Simulation summary

When Hf substituting for Si in beta-Si3N4 (neutral defects, 1 × 10²⁰ cm⁻³, directionally averaged) is calculated with PBEsol (partly with r2SCAN force constants) + T-matrix and Boltzmann transport (remark: the same calculation in r2SCAN missed its lab check; this method makes the pure crystal's conductivity far too high; a defect's relative effect may be much too large), the relative decrease in lattice thermal conductivity κ_L at 300 K is 71 %.
We ran PBEsol (partly with r2SCAN force constants) + T-matrix and Boltzmann transport on B on C's site in 3C-SiC (space group F-43m) (charge -1, no free-carrier scattering, 1e20 defects/cm³) (remark: the same calculation in r2SCAN missed its lab check on dopants that give free carriers; the defect's scattering is probably a little low; the change in the bonds probably reaches beyond the atoms calculated) and found that its relative decrease in lattice thermal conductivity κ_L at 300 K is 12 % and its added lattice thermal resistivity Δ(1/κ_L) at 300 K is 0.27 m K/kW.
When Sn substituting for Zn in ZnInGaO4 (space group R3m, rhombohedral) (modeled as ordered, 1 x 10^20 defects per cm^3 of charge +2, ignoring phonon scattering by free carriers, mean over all directions) is calculated with HSE06 (partly with r2SCAN force constants) + T-matrix and Boltzmann transport (remark: the same calculation in r2SCAN missed its lab check on dopants that give free carriers; the defect's scattering is probably a little low; the real, disordered material conducts heat much less well; probably a little high, from the phonon mesh), the relative decrease in lattice thermal conductivity κ_L at 300 K is 13 % and the added lattice thermal resistivity Δ(1/κ_L) at 300 K is 6.0 m K/kW.
We ran HSE06 (partly with r2SCAN force constants) + T-matrix and Boltzmann transport on interstitial Li in alpha-Ga2O3 (space group R-3c, rhombohedral) (defect charge +1, conc. 1E20 cm-3, w/o free-carrier scattering, directional avg.) (remark: the same calculation in r2SCAN missed its lab check on dopants that give free carriers; the defect's scattering is probably a little low) and found that its relative decrease in lattice thermal conductivity κ_L at 300 K is 6.1 % and its added lattice thermal resistivity Δ(1/κ_L) at 300 K is 4.4 m K/kW.
We ran HSE06 (partly with r2SCAN force constants) + T-matrix and Boltzmann transport on interstitial Fe in α-Al2O3 (space group R-3c) (charge +2, no free-carrier scattering, 1e20 defects/cm³, averaged over directions) (remark: the same calculation in r2SCAN missed its lab check on dopants that give free carriers; the defect's scattering is probably a little low) and found that its relative decrease in lattice thermal conductivity κ_L at 300 K is 20 % and its added lattice thermal resistivity Δ(1/κ_L) at 300 K is 6.9 m K/kW.
When interstitial vanadium in diamond cubic Si (space group Fd-3m, cubic) (1 × 10^20 defects per cm^3, each with charge +2 and 3 unpaired electrons, no phonon scattering by free carriers) is calculated with HSE06 (partly with r2SCAN force constants) + T-matrix and Boltzmann transport (remark: the same calculation in r2SCAN missed its lab check on dopants that give free carriers; leaves out scattering by the defect's spin or reorientation), the relative decrease in lattice thermal conductivity κ_L at 300 K is 42 % and the added lattice thermal resistivity Δ(1/κ_L) at 300 K is 4.1 m K/kW.
We ran r2SCAN + T-matrix and Boltzmann transport on vanadium substituting for Sn in rutile SnO2 (space group P4_2/mnm, tetragonal) (defect charge +1, conc. 1E20 cm-3, w/o free-carrier scattering, directional avg.) (remark: this method missed its lab check on dopants that give free carriers; the defect's scattering is probably a little low; the change in the bonds probably reaches beyond the atoms calculated) and found that its relative decrease in lattice thermal conductivity κ_L at 300 K is 23 % and its added lattice thermal resistivity Δ(1/κ_L) at 300 K is 6.2 m K/kW.
We ran r2SCAN + T-matrix and Boltzmann transport on P on Ga's site in zinc-blende GaAs (space group F-43m) (charge +2, no free-carrier scattering, 1e20 defects/cm³) (remark: this method missed its lab check on dopants that give free carriers; the defect's scattering is probably a little low) and found that its relative decrease in lattice thermal conductivity κ_L at 300 K is 24 % and its added lattice thermal resistivity Δ(1/κ_L) at 300 K is 7.4 m K/kW.